{"compound": "hexagonal La₂O₃", "space_group": "P3̄m1, #164", "system": "Al on the La site neighboring a vacant O site, charge +2, on the O site with 6 La at 2.73 Å and the O site with 4 La at 2.37 to 2.45 Å, atom: O with 1 Al at 1.81 Å and 3 La at 2.38 to 2.43 Å, 1.8 Å from the defect", "method": "DFT (r2SCAN)", "O Bader charge q (ground state) [e]": -1.50, "O Bader charge variation ΔQ with respect to the perfect lattice [e]": -0.14}